clean (100) surface of TiN, tricarbonyl(2,3-dimethylbutadiene)ruthenium adsorbed on a full inhibitor layer of acetylacetone (enol) (bound by Hacac → C5H7O2* + ½ H2; 3.4 per nm²), 1.78 nm² cell by r²SCAN+rVV10 (remark: not checked against measurements; its electronic state is in doubt) -> molecular adsorption energy (negative if bound) -0.51 eV
bare Ru(0001) slab, H2 adsorbed on a full inhibitor layer of aniline (bound by aniline → C6H6N* + ½ H2; 1.9 per nm²), 1.57 nm² cell by r²SCAN+rVV10 (remark: this method missed its lab check on layers' densities and losses) -> molecular adsorption energy (negative if bound) -0.56 eV
bare W(110) slab, MoCl5 adsorbed on a full inhibitor layer of diethyl sulfide (bound by Et2S → C2H5S* + C2H5*; 2.7 per nm²), less one molecule per cell,, 1.48 nm² cell by r²SCAN+rVV10 (remark: not checked against measurements; the inhibitors move aside, over an unknown barrier) -> molecular adsorption energy (negative if bound) -6.03 eV
amorphous SiO₂ with Si-bound CH₃ groups at an areal density of 4.1 nm⁻², RuO4 adsorbed, 1.45 nm² cell by ωB97M-V//r²SCAN+rVV10 (remark: not checked against measurements; a lower, reacted state exists; one patch of a glass that a learned potential made; the slab may have a lower form) -> molecular adsorption energy (negative if bound) -0.54 eV
amorphous Al₂O₃ with 7.2×10¹⁴ OH/cm², MoO2Cl2 adsorbed on a full inhibitor layer of CF3C2H4SH (bound by CF3C2H4SH + OH* → C3H4SF3* + H2O; 2.7 per nm²), 1.11 nm² cell by optB88-vdW//r²SCAN+rVV10 (remark: not checked against measurements; one patch of a glass that a learned potential made; the slab has a lower form) -> molecular adsorption energy (negative if bound) -1.43 eV
NH₂/NH-terminated amorphous Si₃N₄ (4.3 NH₂/nm², 4.3 NH/nm²), (ethylcyclopentadienyl)(pyrrolyl)ruthenium adsorbed on a full inhibitor layer of acetylacetone (enol) (bound by Hacac + NH2* → C5H7O2* + NH3; 3.4 per nm²), 1.16 nm² cell by optB88-vdW//r²SCAN+rVV10 (remark: not checked against measurements; one patch of a glass that a learned potential made; the slab has a lower form) -> molecular adsorption energy (negative if bound) -0.90 eV
bare Cu(111), tetrakis(tert-butoxo)hafnium adsorbed on a full inhibitor layer of butylphosphonic acid (bound by BuPO3H2 → PC4H10O3* + ½ H2; 5.4 per nm²), 1.48 nm² cell by optB88-vdW//r²SCAN+rVV10 (remark: not checked against measurements) -> molecular adsorption energy (negative if bound) -0.92 eV
bare Mo(110), bis(tert-butylimido)bis(dimethylamido)molybdenum adsorbed on a full inhibitor layer of bis(dimethylamino)dimethylsilane (bound by SiMe2(NMe2)2 → SiC6H17N2* + ½ H2; 2.0 per nm²), 1.54 nm² cell by r²SCAN+rVV10 (remark: not checked against measurements) -> molecular adsorption energy (negative if bound) -0.77 eV
amorphous HfO₂ with 6.7×10¹⁴ OH/cm², (dimethylamino)trimethylsilane adsorbed, 1.19 nm² cell by optB88-vdW//r²SCAN+rVV10 (remark: not checked against measurements; one patch of a glass that a learned potential made) -> molecular adsorption energy (negative if bound) -1.18 eV